Computed values

a-InGaZnO (In:Ga:Zn = 5:1:3), In atom (bonded to 5 O and 1 H; to 5 O without the defect; 2.05 Å from the defect) at interstitial H (charge -1; as H on metal; nearest metals In at 2.0 Å, In at 2.1 Å, In at 2.3 Å, Zn at 2.8 Å and Ga at 3.4 Å) | LAK on r2SCAN geometries (remark: such values missed their lab check, which had only other elements; a learned potential made the glass; usually not the lowest form at this charge) | ¹¹⁵In C_Q -125 MHz